Computed values

1. OsIn3 (P4_2/mnm): r2SCAN bulk modulus 105 GPa
2. Sc5GaP6 (P4/mmm): PET-OMAD-S (machine-learned potential) bulk modulus 95 GPa
3. Y2PdZn (P4/mmm): PBEsol bulk modulus 80 GPa
4. Ir2Cu (P2/m): MACE-MPA-0 (machine-learned potential) bulk modulus 276 GPa